First-principles data

## α-quartz SiO2 in P3_221, #154, As_Si–B_Si complex, charge +1, spin 1/2, about C1 symmetry, nucleus: O with 2 Si at 1.61 to 1.63 Å, 2.63 Å from the atom with the most spin
HSE06 results
remark: HSE06, which gave the structure, may spread the hole too far
integrated p spin density inside the atomic PAW sphere: 0.029 electrons

## amorphous mixed oxide of indium, gallium and zinc in the atomic proportions 2:3:1, O vacancy (charge +1; the missing O was bonded to 1 In and 2 Ga; nearest metals Ga at 1.7 Å, In at 2.1 Å, Ga at 2.3 Å, Ga at 3.2 Å and Ga at 3.7 Å)
LAK on r²SCAN geometries results
remark: not checked against measurements; a learned potential made the glass; this form is never the stable one in HSE06
square root of the second central moment of the full EPR spectrum due to In, Ga and H hyperfine interactions: 110.6 mT
second-moment width √M2 of the full In, Ga and H ESR hyperfine envelope omitting the nucleus with the largest share of M2: 30.9 mT
spin-density participation ratio normalised to a cell of about 170 atoms: 0.035

## As dangling bond (backed by one Al, one Ga and one In) near the interface of Al2O3 on As-terminated In0.5Ga0.5As(001), 1.0 Å into the In0.5Ga0.5As from interface 2, the lower As-terminated (001) face of In0.5Ga0.5As against Al2O3, total charge 0, reaction: As-H → bare As + H in a nearby bond
r²SCAN results
remark: one path at one site in one model; the bonds that change differ from those named; the products have a lower arrangement; not checked against measurements
reverse energy barrier: 0.72 eV
ΔE_rxn: 0.63 eV

## 3C-SiC in F-43m, interstitial As, charge +5, no free-carrier scattering
r²SCAN + T-matrix and Boltzmann transport results
remark: this method missed its lab check on dopants that give free carriers; the defect's scattering is probably a little low; may not be converged in the phonon mesh
number density of defects degrading the 300 K lattice thermal conductivity by 10%: 2.7e+18 per cm³
number density of defects degrading the 300 K lattice thermal conductivity by 50%: 4.5e+19 per cm³

## the gas-phase dissociation Ta(NtBu)(NH2)2⁻ → Ta(NH2)2 + NtBu⁻
ωB97M-V//ωB97X-D3(BJ) results
remark: not checked against measurements
energy change on dissociation at 0 K: 6.13 eV

## a-SiCN:H with 21 at.% H (modeled as Si46N32C26H28), reaction Si-N + H2O → Si-OH + H-N of one molecule with one Si-N bond, single representative site, d(Si–N) = 1.81 Å, attacked Si coordination: 3 N + 1 C, leaving N coordination: 3 Si, ∠Si–N–Si = 113° and 121° to the breaking bond
PBE0-D3(BJ) on r²SCAN+rVV10 geometries results
remark: the glass is a bond-switching model; this glass's gap and easiest reactions may be those of defects
calculated supercell bandgap at the Γ point prior to insertion of the molecule: 4.64 eV
calculated band gap Eg of the simulation cell (Γ point, pre-reactive complex): 4.71 eV
calculated zone-center band gap of the reacted supercell: 4.61 eV

## c-BN, point defect F_N, charge state +2, free-carrier scattering neglected, defect concentration 1 × 10²⁰ cm⁻³
PBEsol (partly with r²SCAN force constants) + T-matrix and Boltzmann transport results
remark: the same calculation in r2SCAN missed its lab check on dopants that give free carriers
LTC at room temperature with the defect modelled solely by its mass difference ΔM: 814 W m⁻¹ K⁻¹

## LiAl in Fd-3m, #227, point defect V_Li
PBEsol + defect scattering theory results
remark: not checked against measurements; may not be converged with the cell's size
specific residual resistivity (dilute limit): 2.68 μΩ cm per at.%

## HfO2-covered, indium-terminated InP(001), In atom (bonded to 4 P at 2.54 to 2.55 Å; 6.5 Å into the InP from the interface) in a stack
HSE06 ΔSCF results
remark: atoms' shifts narrowly missed their lab check; one small model of the interface
In 3d binding energy shift relative to the average inside the InP layer: 0.00 eV

## amorphous Ta2O5 with 4.7 OH/nm², reaction [C4H9O3P]H* + Ru(EtCp)2 → [C4H9O3P]Ru(EtCp)* + EtCpH (Ru(EtCp)2 = bis(ethylcyclopentadienyl)ruthenium) at a full inhibitor layer of butylphosphonic acid (bound by BuPO3H2 + OH* → PC4H10O3* + H2O; 4.7 per nm²), less one molecule per cell,, 1.27 nm² periodic slab, gas held at 10 Pa
transition-state theory on ωB97M-V//r²SCAN+rVV10 results
remark: not checked against measurements; from a constrained structure, not a true saddle; one patch of a glass that a learned potential made; the reference layer relaxed to a lower form; the slab has a lower form; with estimated vibrations
Arrhenius Ea of the reaction from the adsorbed state at 250 °C: 1.25 eV
log10 of the first-order rate constant for reaction of the adsorbed species, in s⁻¹, at 250 °C: 0.0
log10 of the rate constant of the reverse reaction in s⁻¹ at 250 °C: 12.7
log10 of the probability of reaction per gas-surface collision at 250 °C: -17.3

## a-Si3N4 surface bearing 4.3 NH2 groups and 4.3 NH groups per nm², reaction [C4H11O3Si]* + Mo(CO)6 → [C4H11O3Si]Mo(CO)5* + CO at a full inhibitor layer of butyltrihydroxysilane (bound by Si(nBu)(OH)3 + NH2* → SiC4H11O3* + NH3; 3.4 per nm²), less one molecule per cell,, lateral cell area: 1.16 nm²
rev-vdW-DF2//r²SCAN+rVV10 results
remark: not checked against measurements; its edge-sharing tetrahedra may be unusually reactive; one patch of a glass that a learned potential made; the reference layer relaxed to a lower form; the slab has a lower form
reaction energy before product desorption, relative to the separated reactants: 0.24 eV

## Pt(111) with 8.4 F per nm² on its terrace, etch step *PtF5 + *F → PtF6(g) (the Pt is an adatom, and takes F from the terrace), 1.07 nm² cell
r²SCAN+rVV10 results
remark: not checked against measurements; its electronic state is in doubt
transition-state energy relative to the initial state of the path: 1.00 eV
transition-state energy relative to the adsorbed products: 0.89 eV